We ran HISS on a phosphorus-for-nitrogen substitution in Fe2CoCuN [P4/mmm, tetragonal] (site fraction 1/8) and found that its M_tot per cell is 57.48 μ_B and its largest on-site spin moment is 2.990 μ_B.